a-In–Ga–Zn–O with cation ratio In:Ga:Zn = 3:1:1, In atom (neighbours O at 2.09, 2.09, 2.12, 2.25, 2.37 and 2.63 Å; nearest metal Zn at 3.10 Å; 4.82 Å from the defect) at an O vacancy with one H 2.2 Å away (charge 0; as H on metal; the missing O was bonded to 2 In and 1 Ga; the metals nearest to the vacant site are In at 1.7 Å, Ga at 1.9 Å, In at 2.9 Å, Zn at 3.2 Å and In at 3.4 Å) by HSE06 on r²SCAN geometries (remark: not checked against measurements; a learned potential made the glass; it may ionize in a larger cell; this method's Ga and In couplings were 30 to 70% too small in two measured radicals; the isotropic part lacks core polarization; this form is never the stable one in HSE06) -> isotropic ¹¹⁵In hyperfine coupling 159 MHz, principal ¹¹⁵In hyperfine value (smallest in size) 157 MHz, principal ¹¹⁵In hyperfine value (middle in size) 157 MHz, principal ¹¹⁵In hyperfine value (largest in size) 164 MHz
a-In-Ga-O (cation ratio In:Ga = 1:2), In atom (neighbours O at 2.16, 2.17, 2.22, 2.22, 2.26 and 2.28 Å; nearest metal Ga at 3.10 Å; 5.88 Å from the defect) at an O vacancy holding one H (charge 0; as H on metal; the missing O was bonded to 4 In; nearest metals In at 2.0 Å, In at 2.3 Å, In at 2.4 Å, Ga at 3.4 Å and Ga at 3.6 Å) by LAK on r²SCAN geometries (remark: not checked against measurements; a learned potential made the glass; it may ionize in a larger cell; the isotropic part lacks core polarization; this form is never the stable one in HSE06) -> isotropic ¹¹⁵In hyperfine coupling 220 MHz, principal ¹¹⁵In hyperfine value (smallest in size) 219 MHz, principal ¹¹⁵In hyperfine value (middle in size) 219 MHz, principal ¹¹⁵In hyperfine value (largest in size) 221 MHz
a-In-Ga-O (cation ratio In:Ga = 1:1), In atom (neighbours O at 2.08, 2.10, 2.13 and 2.23 Å; H at 1.89 Å; nearest metal In at 3.15 Å; 1.89 Å from the defect) at an O vacancy holding one H (charge 0; as H on metal; the missing O was bonded to 2 In and 1 Ga; nearest metals Ga at 2.0 Å, In at 2.0 Å, In at 2.1 Å, In at 3.7 Å and Ga at 3.7 Å) by LAK on r²SCAN geometries (remark: not checked against measurements; a learned potential made the glass; it may ionize in a larger cell; the isotropic part lacks core polarization; this form is never the stable one in HSE06) -> isotropic ¹¹⁵In hyperfine coupling -113 MHz, principal ¹¹⁵In hyperfine value (smallest in size) -85.0 MHz, principal ¹¹⁵In hyperfine value (middle in size) -125 MHz, principal ¹¹⁵In hyperfine value (largest in size) -129 MHz
amorphous InGaZnO4 of low density (5.53 g/cm³), In atom (neighbours O at 2.07, 2.09, 2.16, 2.17 and 2.21 Å; nearest metal Ga at 3.00 Å; 5.84 Å from the defect) at an O vacancy holding one H (charge 0; as H on metal; the missing O was bonded to 1 In, 1 Ga and 1 Zn; nearest metals Ga at 1.7 Å, Zn at 2.2 Å, In at 2.6 Å, Zn at 3.1 Å and Zn at 3.5 Å) by LAK on r²SCAN geometries (remark: not checked against measurements; a learned potential made the glass; the isotropic part lacks core polarization; this form is never the stable one in HSE06) -> isotropic ¹¹⁵In hyperfine coupling 150 MHz, principal ¹¹⁵In hyperfine value (smallest in size) 145 MHz, principal ¹¹⁵In hyperfine value (middle in size) 146 MHz, principal ¹¹⁵In hyperfine value (largest in size) 158 MHz